Simulation summary

- intermediate of the gas-phase ligand exchange NbCp(CO)4 + AlH3 → NbH(CO)4 + AlH2Cp, singlet, with both the old and the new bonds: ωB97X-D3(BJ) entropy change from the isolated reactants at 298 K and 1 bar -148.6 J/(mol K), r(Nb–Al) for the extra bond linking the two reactants 3.24 Å, order of the additional niobium-aluminum bond between the two reacting species from Mayer analysis 0.22, total Hirshfeld charge of the reactant 1 fragment 0.17 e
- an intermediate of the gas-phase reaction CoCp2 + Si(OCH3)(OSiH3)3 → Co(CH3O)Cp + Si(OSiH3)3(cyclo[CHCHCHCHCH]), doublet, with both the old and the new bonds; second reactant: a molecular model of a methoxy group; surface modeled: silica: ωB97X-D3(BJ) entropy change from the isolated reactants at 298 K and 1 bar -241.0 J/(mol K), total Hirshfeld charge of the reactant 1 fragment 0.32 e, fragment spin population of reactant 1 0.98
- product complex for the gas-phase ligand-exchange reaction RhCl₃ + In(CH₃)₃ → Rh(CH₃)Cl₂ + In(CH₃)₂Cl, singlet: ωB97X-D3(BJ) (remark: a ground state's spin is unsure) entropy change from the isolated reactants at 298 K and 1 bar -201.1 J/(mol K)
- association complex formed by TaHI₄ and AlH₃ in the gas phase before they exchange ligands to yield TaH₂I₃ and AlH₂I, singlet: ωB97X-D3(BJ) entropy change from the isolated reactants at 298 K and 1 bar -160.2 J/(mol K), r(Ta–Al) for the extra bond linking the two reactants 2.84 Å, order of the additional tantalum-aluminum bond between the two reacting species from Mayer analysis 0.40, r(H–Al) for the extra bond linking the two reactants 1.72 Å, order of the additional hydrogen-aluminum bond between the two reacting species from Mayer analysis 0.40, total Hirshfeld charge of the reactant 1 fragment 0.05 e
- product complex for the gas-phase ligand-exchange reaction Ti(C₂H₅)Cl₃ + Zn(C₂H₅)₂ → Ti(C₂H₅)₂Cl₂ + Zn(C₂H₅)Cl, singlet: ωB97X-D3(BJ) entropy change from the isolated reactants at 298 K and 1 bar -180.4 J/(mol K), r(Cl–Zn) for the extra bond linking the two reactants 2.29 Å, order of the additional chlorine-zinc bond between the two reacting species from Mayer analysis 0.55, total Hirshfeld charge of the reactant 1 fragment -0.19 e
- reactant complex of the gas-phase protolysis Ir(CH2CHCHCH2)Cp + HCl → Ir(CH2CHCHCH2)Cl + CpH, singlet: ωB97X-D3(BJ) entropy change from the isolated reactants at 298 K and 1 bar -127.2 J/(mol K), total Hirshfeld charge of the reactant 1 fragment 0.10 e
- the product complex of the gas-phase protolysis Co(EtCp)2 + HCl → Co(EtCp)Cl + EtCpH, doublet; EtCpH: 1-ethylcyclopentadiene: ωB97X-D3(BJ) entropy change from the isolated reactants at 298 K and 1 bar -133.8 J/(mol K), total Hirshfeld charge of the reactant 1 fragment 0.24 e, fragment spin population of reactant 1 0.97
- an intermediate of the gas-phase oxidative addition Mo(C6H6)(CO)2 + CH4 → MoH(C6H6)(CH3)(CO)2, singlet, with both the old and the new bonds, off the path: ωB97X-D3(BJ) entropy change from the isolated reactants at 298 K and 1 bar -117.3 J/(mol K), total Hirshfeld charge of the reactant 1 fragment -0.05 e